## Ta7Co6 in R-3m, +3% uniaxial strain along [0001]
EAM (force field) results
average volume per atom: 14.8 Å3/atom